MgLaIrGe$_2$ (space group I-4m2, No. 119), (100)-oriented surface, t$_{film}$ = 12.5 Å | r2SCAN+SOC | electronic DOS in a window of about ±0.2 eV centered on the Fermi energy 0.486 states/eV per atom
Ba$_2$NiZn (space group R3m, No. 160), (11-20)-oriented surface, t$_{film}$ = 4.3 Å | HSE06 | electronic DOS in a window of about ±0.2 eV centered on the Fermi energy 0.434 states/eV per atom
tantalum(II) oxide (space group Pm-3m, No. 221) | HSE06 | electronic DOS in a window of about ±0.2 eV centered on the Fermi energy 0.203 states/eV per atom
Sc$_2$Au$_4$ZnGa (space group R-3m, No. 166), (10-10)-oriented surface, t$_{film}$ = 4.0 Å | PBEsol | electronic DOS in a window of about ±0.2 eV centered on the Fermi energy 0.629 states/eV per atom
ZrTa2Nb3 (space group P4/mmm), (110) surface, 9.3 Å film | r²SCAN | electronic DOS in a window of about ±0.2 eV centered on the Fermi energy 1.335 states/eV per atom
Sc3RhIn3Sn2 (space group P-62m), (10-10) surface, 12.7 Å film | rev-vdW-DF2 | electronic DOS in a window of about ±0.2 eV centered on the Fermi energy 0.550 states/eV per atom
MgPt$_2$Al (space group I4/mmm, No. 139), (100)-oriented surface, t$_{film}$ = 4.1 Å | HSE03+SOC (remark: doubtful) | electronic DOS in a window of about ±0.2 eV centered on the Fermi energy 0.422 states/eV per atom
VCoGe (space group Pnma, No. 62), (100)-oriented surface, t$_{film}$ = 11.9 Å | BEEF-vdW | electronic DOS in a window of about ±0.2 eV centered on the Fermi energy 0.720 states/eV per atom